According to scalar-relativistic r²SCAN, an isolated pair of neutral B and Zn atoms (lowest electronic state found, relative to the separate atoms) (remark: not checked against measurements) has an E_int at R = 0.1 Å of 10546.2 eV, an E_int at R = 0.125 Å of 7328.4 eV, an E_int at R = 0.15 Å of 5313.5 eV, an E_int at R = 0.2 Å of 3018.4 eV, an E_int at R = 0.25 Å of 1856.7 eV and an E_int at R = 0.3 Å of 1222.9 eV.